Simulation summary

- NbC [Amm2]: GGA-PBEsol calculated band gap 0.00 eV; vs measured: NbC (phase not stated): band gap 0 eV (a metal, no gap)